DFT results

r²SCAN predicts that NbO11PbTaV2 (R3m) (ε_biax = -2% in the (0001) plane) has a strain along the (0001) plane normal of 1.909 %. HSE06 predicts that C3N6Y2 (R-3c) (ε_biax = +3.6% in the (0001) plane) has a strain along the (0001) plane normal of -1.866 %. r²SCAN+rVV10 gives ordered WVS0.5Te3.5 (P3m1) (ε_biax = +1% in the (0001) plane) a strain along the (0001) plane normal of -0.469 %. r²SCAN gives AsC2Nb4Zn (P-6m2) (ε_biax = -0.75% in the (0001) plane) a strain along the (0001) plane normal of 0.711 %. HSE06 gives F6MgSrZn (P312) (ε_biax = -0.5% in the (0001) plane) a strain along the (0001) plane normal of 0.622 %. PBEsol gives Cu7Ni5 (P3m1) (ε_biax = -2.4% in the (0001) plane) a strain along the (0001) plane normal of 1.587 %. r²SCAN gives Ge2Mo (P6222) (ε_biax = +1.5% in the (0001) plane) a strain along the (0001) plane normal of -0.886 %. PBEsol gives D019 InNi3 (ε_biax = +1.5% in the (0001) plane) a strain along the (0001) plane normal of -1.135 %. HSE06+D3 predicts that La2STe2 (R-3m) (ε_biax = -1.5% in the (0001) plane) has a strain along the (0001) plane normal of 1.161 %. r²SCAN+D3(BJ) predicts that Sn4TeS7 (P3m1) (+3% biaxial strain in the (0001) plane) has a strain along the (0001) plane normal of -2.882 %. r²SCAN+D3(BJ) predicts that SSb (P-3m1) (ε_biax = -0.5% in the (0001) plane) has a strain along the (0001) plane normal of 0.829 %. PBEsol gives Ca6Eu (R-3) (ε_biax = -1.2% in the (0001) plane) a strain along the (0001) plane normal of 0.268 %. r²SCAN predicts that AgSbSn (P3m1) (ε_biax = +0.5% in the (0001) plane) has a strain along the (0001) plane normal of -0.746 %. r²SCAN+rVV10 gives In2Pb2Po2S3 (P-3m1) (ε_biax = +0.8% in the (0001) plane) a strain along the (0001) plane normal of -0.818 %. r²SCAN gives As2La2Pt (P63/mmc) (ε_biax = -1.5% in the (0001) plane) a strain along the (0001) plane normal of 1.381 %. PBEsol gives Co3Ni (R-3m) (ε_biax = -1.5% in the (0001) plane) a strain along the (0001) plane normal of 0.835 %. r²SCAN gives IrNi3Ti4 (R-3m) (ε_biax = -0.8% in the (0001) plane) a strain along the (0001) plane normal of 0.999 %. PBEsol gives Co3Pu (R-3m) (ε_biax = +0.5% in the (0001) plane) (remark: doubtful) a strain along the (0001) plane normal of -0.401 %. HSE06 predicts that CdSe4Te2Zn5 (P31m) (ε_biax = +1.6% in the (0001) plane) has a strain along the (0001) plane normal of -0.945 %. HSE06 gives Cd3ZnS2Te2 (R3m) (+0.5% biaxial strain in the (0001) plane) a strain along the (0001) plane normal of -0.362 %. PBEsol gives CCrMoN (P3m1) (ε_biax = +1% in the (0001) plane) a strain along the (0001) plane normal of -0.460 %. r²SCAN gives O6RuTi2 (P312) (ε_biax = +1.5% in the (0001) plane) a strain along the (0001) plane normal of -1.710 %. r²SCAN+D3(BJ) predicts that Hf3S4SeTe (P3m1) (ε_biax = +0.8% in the (0001) plane) has a strain along the (0001) plane normal of -0.403 %. r²SCAN gives V4TiC5 (R-3m) (+1% biaxial strain in the (0001) plane) a strain along the (0001) plane normal of -0.530 %. r²SCAN+D3(BJ) gives HfZrSe2Te2 (P-3m1) (-1% biaxial strain in the (0001) plane) a strain along the (0001) plane normal of 0.582 %. r²SCAN+D3(BJ) predicts that Bi3S4 (R-3m) (ε_biax = +0.8% in the (0001) plane) has a strain along the (0001) plane normal of -1.131 %. HSE06 predicts that BaNiF6 (R-3m) (+3% biaxial strain in the (0001) plane) has a strain along the (0001) plane normal of -1.390 %. r²SCAN predicts that CaGe2P2 (R-3m) (ε_biax = +1.6% in the (0001) plane) has a strain along the (0001) plane normal of -1.021 %. r²SCAN gives Ga2In5PSb6 (R3m) (ε_biax = -2% in the (0001) plane) a strain along the (0001) plane normal of 1.109 %. PBEsol gives Fe3Ni5 (R-3m) (ε_biax = -1.6% in the (0001) plane) a strain along the (0001) plane normal of 0.808 %. r²SCAN predicts that V7Cr6 (R-3m) (+1.5% biaxial strain in the (0001) plane) has a strain along the (0001) plane normal of -1.667 %. PBEsol predicts that RuCo3GeSi3 (R3) (-3% biaxial strain in the (0001) plane) has a strain along the (0001) plane normal of 2.639 %.